Calculations on ZrCr$_2$CN$_2$ (I4mm) with PET-OMat-S (machine-learned potential) yield an atomic volume of 10.3 Å³/atom. With DFT-PBE, we obtain for Ca$_2$SbNbO$_6$ (P4/mmm) a ρ$_{calc}$ of 4.596 g/cm³, an average nearest-neighbor distance ⟨d$_{NN}$⟩ of 2.193 angstrom, a cell parameter a of 4.140 angstrom, a lattice parameter c of 8.238 angstrom and a mean distance between the antimony site and the 6 closest atoms of 2.105 angstrom. Calculations on GeBiSbTe4 (I-4m2) with rSCAN yield an atomic volume of 32.7 Å³/atom. Calculations on Co2Ga2SiO8 (C2/m) with PBE+U yield a largest local magnetic moment (spin contribution) of 0.000 μB.